{"formula": "gaseous MoH2(EtCp)I", "xc": "r²SCAN-D4//ωB97X-D3(BJ)", "energy of the triplet relative to the singlet [kJ/mol]": 28.4}
{"formula": "gaseous Rh(OOH)Cl2", "xc": "PW6B95-D3(BJ)//ωB97X-D3(BJ)", "remark": "a ground state's spin is unsure", "energy of the triplet relative to the singlet [kJ/mol]": 9.4}
{"formula": "gaseous Ru(C2H5)Cl3", "xc": "r²SCAN-D4//ωB97X-D3(BJ)", "remark": "a ground state's spin is unsure", "energy of the triplet relative to the singlet [kJ/mol]": -6.9}
{"formula": "gaseous Ir(SiH3)2Cl3", "xc": "ωB97M-V//ωB97X-D3(BJ)", "remark": "a species has a lower, rearranged form; strong spin-orbit coupling is left out", "energy of the triplet relative to the singlet [kJ/mol]": 31.3}